Simulation summary

compound; space group; method; calculated absorption onset relative to the band gap [eV]; E_onset (direct absorption, α = 10/μm) [eV]; direct absorption coefficient at 589 nm [per μm]; limiting efficiency of a 0.5-micrometre-thick solar cell based on the direct absorption spectrum [%]
orthorhombic Li2PHSe4; #31; r2SCAN shifted to the HSE06 gap; 0.56; 3.46; 0.00; 5.6